DFT results

At the PBEsol level, PdCoSi2 [P21] shows a lowest zone-center optical phonon frequency (negative if imaginary) of 103.5 cm⁻¹.
At the PET-OMAD-S (machine-learned potential) level, HfSiC2 [P63mc] shows a lowest zone-center optical phonon frequency (negative if imaginary) of 46.93 cm⁻¹.
According to PBEsol, Co8MoV [P4/m] has a lowest zone-center optical phonon frequency (negative if imaginary) of 149.4 cm⁻¹.
At the SevenNet-0 (machine-learned potential) level, GaLuSc6O [F-43m] shows a lowest zone-center optical phonon frequency (negative if imaginary) of -313.8 cm⁻¹.